With r²SCAN, we obtain for an O atom (bonded to 4 Zn at 1.87 to 1.94 Å) in non-crystalline InGaZnO4 formed by cooling at 270 kelvin per picosecond (quenched structure 5, no defects) (remark: such values missed their lab check; a learned potential made the glass) a quadrupole coupling C_Q of ¹⁷O of 0.67 MHz and a field-gradient asymmetry η of 0.66.